Simulation summary

| Formula | Space group | System | Theory | Remark | Mean electron mass [m_e] |
|---|---|---|---|---|---|
| Bi2WO6 | Aea2 | -1.5% biaxial strain in the (001) plane | GAM | doubtful | 1.42 |